According to r2SCAN, Zr4Zn6Al3Sn3 (space group Fmmm, No. 69) (remark: doubtful) has a Zr2Zn3Al3–Zr2Zn3Sn3 mixing energy (Pmmm endmembers as reference) of -33.32 meV atom⁻¹.